Computed values

[RPBE ΔSCF on r²SCAN+rVV10 geometries] bare, unpassivated (001) surface of the C54 polymorph of TiSi2, surface Ti atom (bonded to 5 Si, and to O of the adsorbate; level with the adsorbate-free surface's top heavy atom) beside reacted O2 (split into 2 × O (on Si and Ti)), coverage 0.64 per nm² (remark: its lab check passed, but had no case like this; the thin slab distorts; the surface is metastable, as it has a lower form; its calibration, in a metal, may not carry over; other products may be lower): titanium 2p3/2 electron binding energy below the Fermi level after calibration against a single experimental peak = 454.33 eV
[r²SCAN ΔSCF on r²SCAN+rVV10 geometries] clean TiN(100) surface, surface Ti atom (bonded to 5 N, and to N of the adsorbate; 0.2 Å below the adsorbate-free surface's top heavy atom) beside reacted trisilylamine (rearranged), coverage 0.86 per nm² (remark: its lab check passed, but had no case like this; its calibration, in a metal, may not carry over; other products may be lower): titanium 2p3/2 electron binding energy below the Fermi level after calibration against a single experimental peak = 454.61 eV